When a neutral Ca-on-Sc antisite in CaIn₉Sc₂ (space group P4/mmm) (24-atom cell, from the pure elements) is calculated with r²SCAN+D3(BJ)-ATM, the E_form is 0.05 eV.
We ran SCAN on Mg2CdY3Au2Ag (space group Amm2) and found that its electronic DOS in a window of about ±0.4 eV centered on the Fermi energy is 0.679 states/eV per atom.
We ran vdW-DF-cx on a 2D slab of Bi₂I₂STe (remark: doubtful) and found that its electron affinity is 4.83 eV.
When the (11-20) face of MoN₂Nb (space group P6₃/mmc) (7.2 Å film) is calculated with LDA, the electronic DOS in a window of about ±0.2 eV centered on the Fermi energy is 0.616 states/eV per atom.
When the (100) face of Ba₂CuN₂ (space group I4/mmm) (6.0 Å film) is calculated with TASK, the vacuum work function is 1.27 eV.
We ran LDA on a neutral K-site vacancy in AlF₅KRb (space group Pmmm) (32-atom cell) and found that its net spin magnetization integrated over the cell is 1 μ_B and its largest local magnetic moment (spin contribution) is 0.069 μ_B.
We ran HSEsol on Fe₂Ge₃ (space group P-4c2) and found that its calculated largest energy gap near the Fermi level is 0.644 eV and its calculated energy of the lowest unoccupied state relative to the highest occupied state is 0.644 eV.
When HgLaPd₄ (space group F-43m) is calculated with LDA (VWN), the electronic DOS in a window of about ±0.4 eV centered on the Fermi energy is 0.430 states/eV per atom.
We ran LDA on Cl substituting for Br in K2RuBr6 (space group Fm-3m) (1 in 24) (remark: doubtful: it includes the strain energy of another functional's geometry) and found that its energy of substitution is -0.06 eV.
We ran r²SCAN+D3(BJ)-ATM on the (001) surface of CaBi2O4 (space group C2/m) (12.2 Å film) and found that its valence band maximum below the vacuum level is 5.80 eV.
When the (100) face of AuBr₆Cs₂Cu (space group I4/mmm) (7.5 Å film) is calculated with HISS+SOC, the electron affinity is 4.78 eV.
We ran r²SCAN+rVV10 on a neutral Hf-on-In antisite in Hf₄InMgN₂ (space group P-6m2) (32-atom cell, from the pure elements) (remark: doubtful: it includes the strain energy of another functional's geometry) and found that its E_form is 0.82 eV.
We ran WC on As on the Si site in SSiZr (space group P4/nmm) (1 in 8) (remark: doubtful: it includes the strain energy of another functional's geometry) and found that its energy of substitution is 0.22 eV.
We ran LDA on a neutral Sn-on-Hf antisite (next to 5 Se and 1 Te) in Hf₂Se₅SnTe (space group Cm) (27-atom cell, from the pure elements) (remark: doubtful: it includes the strain energy of another functional's geometry) and found that its E_form is 3.07 eV.
When Pt₂TaW₅ (space group P-4m2) is calculated with r²SCAN, the electronic DOS in a window of about ±0.4 eV centered on the Fermi energy is 0.901 states/eV per atom and the enthalpy of mixing ΔH_mix from the Pm-3n end members W₃Pt and Ta₃Pt is -4.302 meV/atom.
We ran PBEsol+DMFT on Co on the Cu site in rhombohedral β-CCuNS (25% Co) and found that its largest screened d-shell local moment in the paramagnetic phase is 1.849 μ_B and its largest instantaneous d-shell magnetic moment is 1.957 μ_B.
We ran r²SCAN+rVV10 on the (110) face of Co₄Fe (space group I4/m) (13.2 Å film) (remark: doubtful: it includes the strain energy of another functional's geometry) and found that its surface energy per unit area is 3.19 J m-2.
As measured, MnPd (P4/mmm) has an ordered moment of 4.4 μB (for Mn, neutron diffraction). When B2 MnPd (space group Pm-3m) is calculated with N12, the electronic DOS in a window of about ±0.4 eV centered on the Fermi energy is 0.770 states/eV per atom and the largest local magnetic moment (spin contribution) is 3.643 μ_B.
We ran MACE-MPA-0 (machine-learned potential) on P₃Sc₄Se (space group Pm-3m) and found that its Poisson's ratio from the Hill-averaged bulk and shear moduli is 0.204, its aggregate compressional wave velocity VP is 7.060 km s⁻¹, its vt (polycrystal) is 4.303 km s⁻¹ and its Debye temperature ΘD from the average sound velocity is 530.0 K.
We ran SCAN on Zr substituting for Ta (site 1 of 3) in TaMoC2 (space group P3) (1 in 9) and found that its electronic DOS in a window of about ±0.4 eV centered on the Fermi energy is 0.299 states/eV per atom.
When BaO₆SrZr₂ (space group I-42m) is calculated with PBEsol (remark: without LO-TO splitting), the highest phonon wavenumber at q = 0 (without LO–TO splitting) is 787 cm^-1.
When Ti4InGeN2 (space group P-6m2) is calculated with PET-OMAD-S (machine-learned potential), the atomic volume is 13.2 Å³/atom.
When Hf on the Zr site in NbRu₂Zr (space group P4/mmm) (1 in 8) is calculated with r²SCAN, the lattice constant a is 3.191 angstrom, the c-axis lattice parameter is 6.466 angstrom, the average bond length at the dopant site (8 nearest neighbors) is 2.788 angstrom and the volumetric strain based on volume per atom is -0.171 %.
We ran LDA on Ir₇NiSn₄ (space group C2/m) and found that its electronic DOS in a window of about ±0.4 eV centered on the Fermi energy is 0.661 states/eV per atom.
We ran r²SCAN on a neutral Ge-on-Co antisite (site 2 of 2) in CoGeO₃ (space group C2/c) (40-atom cell, from the pure elements) and found that its E_form is 1.23 eV.
We ran PBEsol on a neutral Al-site vacancy in AlTi₃ (space group I4/mmm) (36-atom cell) and found that its electronic DOS in a window of about ±0.4 eV centered on the Fermi energy is 1.122 states/eV per atom.
When Cl on the O site in GeOSr₃ (space group Pnma) (1 in 8) is calculated with PBEsol, the energy of substitution is 3.12 eV.
When Al₃As₃Ga₂Sb₂ (space group I-4m2) is calculated with r²SCAN, the atomic volume is 25.4 Å³/atom.
We ran r²SCAN on Mn₄Nb₅W (space group P4/mmm) and found that its lattice constant a is 3.090 angstrom, its c-axis lattice parameter is 15.50 angstrom, its mass per unit volume is 9.743 g/cm^3, its average nearest-neighbor distance is 2.669 angstrom and its min. internuclear distance is 2.654 angstrom.
When Ta on the Cu site in η-carbide-type Cu₂OTi₄ (1 in 8) is calculated with r²SCAN, the electronic DOS in a window of about ±0.4 eV centered on the Fermi energy is 0.650 states/eV per atom, the spin polarization near the Fermi level is -7.43 %, the net spin magnetization integrated over the cell is 6.678 μ_B and the largest local magnetic moment (spin contribution) is 0.495 μ_B.
We ran SOGGA on the (100) face of BaLi₂SiTe₄ (space group I-42m) (7.5 Å film) and found that its electron affinity is 3.82 eV.
We ran MACE-MPA-0 (machine-learned potential) on a neutral Y-site vacancy (10-fold site) in CSn₂Y₄ (space group I4/mmm) (35-atom cell, from the pure elements) and found that its E_form is 2.97 eV.